| formula | method | remark | result |
|---|---|---|---|
| a single Ru adatom at an A step (with a square microfacet), with Mg in every third site of its edge, of Ru(0001) | transition-state theory on r²SCAN+rVV10 with PBEsol's prefactor | this method missed its lab check on barriers; the adatom is metastable, as it's lower once it enters or rearranges the surface; the program warned about an electronic state; the slab's magnetism may be an artefact; the added element's arrangement is assumed | rate per path of hopping on the terrace (25 °C) 16 s⁻¹; rate per path of hopping on the terrace (100 °C) 3000 s⁻¹; rate per path of hopping on the terrace (250 °C) 1.2e+06 s⁻¹; rate per path of hopping on the terrace (400 °C) 3.2e+07 s⁻¹ |
| Al monomer at a close-packed step on Cu(100) | transition-state theory on r²SCAN+rVV10 | this method missed its lab check on barriers | rate per path of hopping on the terrace (25 °C) 2500 s⁻¹; rate per path of hopping on the terrace (100 °C) 190000 s⁻¹; rate per path of hopping on the terrace (250 °C) 2.8e+07 s⁻¹; rate per path of hopping on the terrace (400 °C) 4.4e+08 s⁻¹ |
| a single Cu adatom at an A step (with a square microfacet) of Ir(111) | transition-state theory on RPBE with r²SCAN+rVV10's prefactor | the same calculation in r2SCAN+rVV10 missed its lab check on barriers | rate per path of hopping on the terrace (25 °C) 9.5e+09 s⁻¹; rate per path of hopping on the terrace (100 °C) 2.8e+10 s⁻¹; rate per path of hopping on the terrace (250 °C) 9.8e+10 s⁻¹ |